{"formula": "monoclinic HfO2", "sg": "P2_1/c, monoclinic", "case": "nearest-neighbor F_O–Lu_Hf pair, charge -1, spin 1/2, on the O site with 3 Hf at a mean 2.08 Å, about C1 symmetry, nucleus: Hf with 7 O at 2.04 to 2.24 Å, 3.53 Å from the atom with the most spin", "xc": "HSE", "remark": "hardly checked against measurements for such a metal; the orbital term is left out, and may be large; the isotropic part lacks core polarization", "¹⁷⁷Hf A-tensor eigenvalue of smallest magnitude [MHz]": 11.6, "¹⁷⁷Hf principal hyperfine coupling constant (middle by magnitude) [MHz]": 12.5, "¹⁷⁷Hf principal hyperfine coupling constant (largest in magnitude) [MHz]": 12.8}
{"formula": "the aqueous conversion of [VO2(C2H5NO2)2(H2O)]⁺ (trigonal bipyramidal, singlet, ligand bound by 2 carboxyl O, protonated at amine N ×2) to [VO2(C2H5NO2)2]⁺ (tetrahedral, singlet, ligand bound by 2 carboxyl O, protonated at amine N ×2)", "case": "balanced by liquid water; ligand, in any protonation state: glycinate", "xc": "LC-ωPBE-D3(BJ)/SMD//B3LYP-D4 with no outer waters", "remark": "not checked against measurements", "ΔG° at 25 °C [kJ mol⁻¹]": -8.9}
{"formula": "amorphous indium-gallium oxide (3:1 In:Ga)", "case": "In atom (bonded to 6 O; 3.61 Å from the defect) at interstitial H (charge -1; as H on metal; nearest metals In at 1.8 Å, In at 1.9 Å, Ga at 2.8 Å, In at 3.1 Å and In at 3.4 Å)", "xc": "LAK on r2SCAN geometries", "remark": "such values missed their lab check, which had only other elements; a learned potential made the glass; usually not the lowest form at this charge", "indium-115 quadrupolar coupling C_Q [MHz]": -378}
{"formula": "amorphous In-Ga-Zn-O (In:Ga:Zn = 3:1:1)", "case": "O atom (bonded to 2 In and 1 Ga at 1.90 to 2.11 Å), quenched structure 8, no defects", "xc": "LAK on r2SCAN geometries", "remark": "such values missed their lab check; a learned potential made the glass", "C_Q(¹⁷O) [MHz]": 4.55}
{"formula": "otherwise clean InP(110)", "case": "reaction Al(CH3)2* → AlCH3* + CH3* (decomposition of an adsorbed fragment; the group's CH3 moves to a surface In atom that is bonded to its site, and its Al atom bonds to a surface P atom that is two bonds from its site) at two bonded surface atoms (In-CH3 and P-Al(CH3)2), 1.47 nm² cell", "xc": "HSE06-D3(BJ)//r2SCAN+rVV10", "remark": "r2SCAN+rVV10 missed its lab check on barriers; the surface rearranged as it relaxed", "barrier height with respect to the start of the path [eV]": 0.73, "reverse barrier height Eb,rev [eV]": 0.34}
{"formula": "wurtzite GaN", "case": "nearest-neighbor Ge_Ga–V_N pair, net magnetization 1 μB (q = +1), 0 μB (q = 0)", "xc": "r2SCAN + one-dimensional multiphonon theory with HSE06 coupling", "remark": "other routes probably dominate; such values missed their lab check badly, and real capture can be far faster", "electron trapping cross-section at 300 K, direct multiphonon mechanism, trap charge +1 before capture [cm²]": 5.7e-15, "direct NMP hole capture cross section, 300 K, charge state 0 [cm²]": 2.2e-24}
{"formula": "bare Nb(110) substrate", "case": "ordered monolayer of the thiol C12H26S (R-SH → RS* + ½ H2, R = dodecyl), 4.34 molecules/nm², 1 per cell", "xc": "rev-vdW-DF2", "remark": "not checked against measurements", "reaction energy per molecule relative to the uncoated surface and gas-phase molecules (negative = favorable) [eV]": -3.69, "area-normalised energy of reaction between the uncoated substrate and the vapour (negative when exothermic) [eV/nm²]": -16.0, "Φ_bare [eV]": 4.68}
{"formula": "4H-SiC", "case": "nearest-neighbor S_C–Ti_Si pair, 4H polytype, charge 0, spin 1, on the quasi-cubic site of C and the quasi-cubic site of Si, about C3v symmetry, nucleus: S with 3 Si at 2.16 to 2.17 Å and 1 Ti at 2.31 Å, part of the defect, 2.31 Å from the atom with the most spin", "xc": "DD-PBE0 on HSE06 geometries", "remark": "the isotropic part lacks core polarization", "isotropic ³³S hyperfine constant [MHz]": -12.4, "b(³³S) [A∥ = a + 2b] [MHz]": -0.07}
{"formula": "amorphous Al3O3N network", "case": "reaction Al-O + H2 → Al-H + H-O of one molecule with one Al-O bond, at one 1.76 Å bond picked as typical, with the attacked Al bonded to 2 O and 2 N, and the leaving O to 3 Al at angles of 93° and 137° to the bond, in the product", "xc": "r2SCAN+rVV10", "remark": "a learned potential made the glass; other bonds change too; the attacked bond doesn't fully break", "QTAIM charge of the attacked Al center [e]": 2.43, "QTAIM charge of the leaving O atom [e]": -1.54, "q_Bader(attacking H of the molecule) [e]": -0.78, "atoms-in-molecules (AIM) net charge of the transferred hydrogen [e]": 0.63}
{"formula": "nitrogen incorporated in place of oxygen in the amorphous InGaZnO4 network", "case": "substitutional on O, original coordination Ga 1.92 Å / Zn 2.00 Å / Ga 2.11 Å / In 2.25 Å", "xc": "DD-PBE0", "remark": "a learned potential made the glass; not checked against measurements, and a related check on crystals missed; a single hole may be bound too weakly; one site in one model; includes a lasting rearrangement of the glass", "effective electron correlation energy (U) [eV]": -0.71}
{"formula": "Ga-adatom-stabilized clean GaN(000-1)-(2×2) surface", "case": "neutral Ca atom on Ga's site, cell cross-section 1.05 nm² parallel to the surface", "xc": "r2SCAN+rVV10", "remark": "this method missed its lab check; the polar slab has an unscreened field", "segregation energy from the sixth atomic layer to an adatom site, negative if favourable [eV]": -4.56, "E_seg (layer 6 → layer 2), negative if favorable [eV]": -2.87, "layer-6-to-layer-4 segregation energy, negative values favour segregation [eV]": -0.31}
{"formula": "interstitial hydrogen near the interfaces of SiO2 with the two polar faces of 4H-SiC (model 3)", "case": "depth 5.0 Å in the amorphous SiO2 from interface 1 with the Si-face (0001) 4H-SiC, bonds to 1 O when charged +1, to 1 Si when charged -1", "xc": "HSE", "remark": "one site in one model", "net spin magnetic moment in charge state +1 [Bohr magnetons]": 0.00, "nearest-neighbour distance of the H atom (H–O), q = +1 [Å]": 0.993, "intrinsic atomic orbital charge, H atom, q = +1 [e]": 0.43}
{"formula": "alpha-quartz GeO2", "case": "N_O defect, spin-polarized, total moment 1 μB at charge state +2 and 2 μB at charge state +1, not the lowest-energy structure but a metastable one at charge state +1", "xc": "HSE", "remark": "it has rearranged away from the named sites; the same atoms are lower as another defect", "(+2/+1) level relative to the valence band maximum [eV]": 2.69, "(+2/+1) level's depth below the conduction band minimum [eV]": 2.90}
{"formula": "the reaction Al(CH3)F* → AlF* + CH3* on Rh(100)", "xc": "optB88-vdW//rev-vdW-DF2", "remark": "the same calculation in rev-vdW-DF2 missed its lab check; no saddle was found on the path", "E_max(proposed path) − E(adsorbed reactant) [eV]": 0.00}
{"formula": "α-cristobalite SiO2(101) terminated by 4.9 non-geminal single silanol groups per nm²", "case": "reaction O-GaEt2* + OH → O-GaEt(OH)* + Et (ligand's substitution by a radical; following O-H* + GaEt3 → O-GaEt2* + C2H6; the grafted Ga is bonded to one O and one OH of the surface), cell cross-section 1.63 nm² parallel to the surface", "xc": "ωB97M-V//r2SCAN+rVV10", "remark": "not checked against measurements; an electron probably moves on adsorption; the surface has already gained unpaired spins", "precursor-state adsorption energy before reaction (negative = bound) [eV]": -1.96}
{"formula": "amorphous Ga2O3", "case": "O atom (neighbours Ga at 1.85 Å (which has 5 O), Ga at 1.89 Å (5 O), Ga at 1.97 Å (4 O); 2.64 Å from the defect) at interstitial H (charge -1; as H on metal; nearest metals Ga at 1.6 Å, Ga at 2.5 Å, Ga at 3.0 Å, Ga at 3.2 Å and Ga at 3.3 Å)", "xc": "r²SCAN", "remark": "such values missed their lab check; a learned potential made the glass; usually not the lowest form at this charge; includes a lasting rearrangement of the glass", "C_Q(¹⁷O) [MHz]": 5.07, "quadrupole asymmetry parameter η": 0.03}
{"formula": "MoCl4 adsorbate on a tetragonal MoSi2(112) slab with Si termination and a pre-existing Cl adlayer of 8.1 atoms nm⁻²", "case": "1.24 nm² of surface per periodic cell", "xc": "rev-vdW-DF2", "remark": "the surface itself rearranges; the layer has a lower arrangement that the search missed; may include a further rebuilding of the surface", "adsorbate Mo–Cl bond length [Å]": 2.24}
{"formula": "Al_Si substitutional defect at the coincidence-site interface of tetragonal-phase WSi2(110) and Ta-terminated WC-structured TaN(0001)", "case": "A = 0.71 nm² per solute, coincidence lattice of 4:9 surface meshes, azimuthal rotation 0.2°, TaN strained by 3.1% and 2.3%", "xc": "r²SCAN", "remark": "this method missed its lab check; an idealized interface, with no sites tried inside the TaN; the host has moments that may be an artifact; the conductor would break within itself first", "free-surface minus interface segregation energy per solute atom (Rice-Wang, negative = embrittling), with the solute on the WSi2 fracture surface [eV]": 0.09, "shift in the work of separation per unit interface area due to segregation, for cleavage leaving the solute on WSi2 [J/m^2]": 0.02}
{"formula": "bare tetragonal W2N(001), of the β-Mo2N type", "case": "etch step *NH + HF(g) → F (on 1 W) + *NH-H (HF splitting its H-F bond; once the site has reacted with 1 HF), simulation cell with a 1.46 nm² cross-section parallel to the surface", "xc": "r2SCAN+rVV10", "remark": "not checked against measurements; a higher saddle may lie on the way; the saddle covers only a later part of the step; the surface is metastable, as it has a lower form", "energy barrier from the adsorbed state [eV]": 0.31, "TS energy relative to separated reactants [eV]": -0.73}
{"formula": "CoCl2(10-14) carrying one additional CoCl2 formula unit", "case": "ligand transfer Cl* + Hhfac → hfac* + HCl, which hands hfac to the added Co atom (originally bonded to 4 Cl), simulation cell with a 1.49 nm² cross-section parallel to the surface", "xc": "transition-state theory on HSE06-D3(BJ)//r2SCAN+rVV10", "remark": "r2SCAN+rVV10 missed its lab check on barriers; a higher saddle may lie on the way", "log10 of the reaction rate per free site (s⁻¹) from the gas at 1 Torr and 150 °C": 3.8, "log10 of the reaction rate per free site (s⁻¹) from the gas at 1 Torr and 250 °C": 2.9, "log10 of the reaction rate per free site (s⁻¹) from the gas at 1 Torr and 350 °C": 2.3, "base-10 logarithm of the forward rate constant in s⁻¹ at 150 °C, with the adsorbed state as the initial state": 7.3, "base-10 logarithm of the forward rate constant in s⁻¹ at 250 °C, with the adsorbed state as the initial state": 8.4, "base-10 logarithm of the forward rate constant in s⁻¹ at 350 °C, with the adsorbed state as the initial state": 9.1}
{"formula": "cubic RuSi", "sg": "Pm-3m, cubic", "case": "W impurity, chemical potentials bounded by the elemental phases or spontaneous vacancy formation, competing compounds not considered", "xc": "r²SCAN", "remark": "not checked against measurements", "activation energy for interstitial diffusion at equilibrium under Ru-rich conditions, referenced to the most stable site [eV]": 9.46, "activation energy for interstitial diffusion at equilibrium under Si-rich conditions, referenced to the most stable site [eV]": 9.73}
{"formula": "bare CoSi2(111), ending in a Si-Co-Si trilayer", "case": "ordered monolayer of the carboxylic acid C19H38O2 (R-COOH → RCOO* + ½ H2, R = octadecyl)", "xc": "r2SCAN+rVV10 on rev-vdW-DF2 geometries", "remark": "not checked against measurements; a small difference, which magnifies errors", "differential reaction energy per molecule from 3.28 to 4.10 molecules/nm² (negative = favorable) [eV]": -4.1, "differential reaction energy per molecule from 4.10 to 5.47 molecules/nm² (negative = favorable) [eV]": 2.1}
{"formula": "Sc in place of one Ti atom 4.7 Å below the Si-terminated C54-TiSi2(111) surface", "case": "axes a < b < c", "xc": "RPBE on rescaled rev-vdW-DF2 geometries", "remark": "the same calculation in rev-vdW-DF2 missed its lab check on pure metals; the clean surface is partly reconstructed", "Sc_Ti defect formation energy with chemical potentials from solid Sc and solid Ti [eV]": 0.72}
{"formula": "the reaction BH3* → BH2* + H* on Mo(110) precovered with 2.3 acac per nm²", "case": "1.75 nm² cell, acac: acetylacetonate", "xc": "harmonic transition-state theory on optB88-vdW//rev-vdW-DF2", "remark": "the same calculation in rev-vdW-DF2 missed its lab check on clean surfaces' barriers; the layer rearranges into a higher form than its reference, and a lower one may exist; the layer has a lower arrangement that the search missed; the barrier may be too high, as the path starts above the reactants' lowest state", "log10(k_rev/s⁻¹) at 300 °C, per site at unit coverages": 9.0}
{"formula": "monoclinic ZrO2", "sg": "P2_1/c, monoclinic", "case": "nearest-neighbor Cl_O–Nb_Zr pair, charge 0, spin 1, on the O site with 3 Zr at a mean 2.09 Å, about C1 symmetry, nucleus: Zr with 6 O at 2.04 to 2.26 Å and 1 Cl at 2.62 Å, 3.6 Å from the atom with the most spin", "xc": "r2SCAN on HSE06 geometries", "remark": "hardly checked against measurements for such a metal; the isotropic part is numerically unsure by about 3 MHz; the isotropic part lacks core polarization; in a test radical the isotropic part was over 25% off the all-electron value", "a_iso(⁹¹Zr) [MHz]": -3.91}
{"formula": "α-Al2O3", "sg": "R-3c", "case": "Ge on Al's site, net spin 1 μB at charge -2 and 0 μB at charge -3", "xc": "HISS + one-dimensional multiphonon theory with HSE06 coupling", "remark": "one charge is never the lowest (negative U); one vibration describes it poorly; depends on where the coupling is taken; such values missed their lab check badly, and real capture can be far faster", "electron trapping cross-section at 300 K, direct multiphonon mechanism, trap charge -2 before capture [cm²]": 3.1e-20}
{"formula": "Si(100)-(2×1) surface with all dimers doubly occupied by F (one per dimer atom)", "case": "one impact of a neutral 25 eV Kr atom, perpendicular incidence, target point 0.1 Å from the highest Si, line 0.59 Å from F lying 1.5 Å above the top and 0.10 Å from Si lying at the top, substrate at 0 K, depth zero at the host's highest atom and negative above it", "xc": "r2SCAN molecular dynamics", "remark": "one trajectory, not a mean", "instantaneous depth of the bombarding particle 69.9 fs into the trajectory [Å]": -1.01, "instantaneous depth of the bombarding particle 180.5 fs into the trajectory [Å]": -0.18, "instantaneous depth of the bombarding particle 303.5 fs into the trajectory [Å]": -1.65, "instantaneous depth of the bombarding particle 411.5 fs into the trajectory [Å]": -3.39, "instantaneous depth of the bombarding particle 519.5 fs into the trajectory [Å]": -5.16}
{"formula": "gaseous Ni(CO)2(N2)", "case": "name: dicarbonyl(dinitrogen)nickel", "xc": "G0W0@ωB97X-D3(BJ)//ωB97X-D3(BJ)", "remark": "not checked against measurements", "binding energy of occupied level 1, counted from the highest, with levels of like energy grouped [eV]": 7.9, "binding energy of occupied level 2, counted from the highest, with levels of like energy grouped [eV]": 8.0, "binding energy of occupied level 3, counted from the highest, with levels of like energy grouped [eV]": 8.2, "binding energy of occupied level 4, counted from the highest, with levels of like energy grouped [eV]": 8.3, "binding energy of occupied level 5, counted from the highest, with levels of like energy grouped [eV]": 8.5, "binding energy of occupied level 6, counted from the highest, with levels of like energy grouped [eV]": 14.8}
{"formula": "near-interface P_In in the pseudomorphic In0.5Ga0.5As/InP(001) heterostructure", "case": "in the InP, 1.0 Å away from interface 1, site bonded to 2 arsenic and 2 phosphorus atoms", "xc": "r²SCAN", "remark": "one site in one model; the same calculation in HSE06 missed its lab check", "effective correlation energy U_eff at charge state +1 [eV]": 0.20, "effective correlation energy U_eff at charge state 0 [eV]": 0.54, "effective correlation energy U_eff at charge state -1 [eV]": 0.16}
{"formula": "gas-phase ligand exchange between SiBr4 and GeH4 to form SiHBr3 and GeH3Br", "xc": "ωB97M-V//ωB97X-D3(BJ)", "Eckart tunneling correction factor for the highest transition state at 100 °C": 1, "Eckart tunneling correction factor for the highest transition state at 200 °C": 1, "Eckart tunneling correction factor for the highest transition state at 300 °C": 1, "Eckart tunneling correction factor for the highest transition state at 400 °C": 1}
{"formula": "elementary step MoO2Cl2* + SiCl3* → MoO2Cl* + SiCl4* on Si-terminated Mo5Si3(110)", "xc": "harmonic transition-state theory on rev-vdW-DF2", "remark": "this method missed its lab check on barriers", "log10 of the forward rate coefficient in s⁻¹ per surface site at 200 °C, for unit coverages of the reactants": 1.8, "log10 of the forward rate coefficient in s⁻¹ per surface site at 300 °C, for unit coverages of the reactants": 3.8, "log10 of the forward rate coefficient in s⁻¹ per surface site at 400 °C, for unit coverages of the reactants": 5.2, "log10(k_rev/s⁻¹) at 300 °C, per site at unit coverages": 10.0}
{"formula": "a Si dangling bond (backed by three O) with added Br near the interface of SiO2 on Si0.75Ge0.25(001) strained to Si", "case": "3.6 Å into the amorphous SiO2 from interface 2", "xc": "HSE", "remark": "one site in one model", "net spin magnetic moment in charge state 0 [Bohr magnetons]": 0.00, "nearest-neighbour distance of the Br atom (Br–Si), q = 0 [Å]": 2.195, "intrinsic atomic orbital charge, Br atom, q = 0 [e]": -0.25}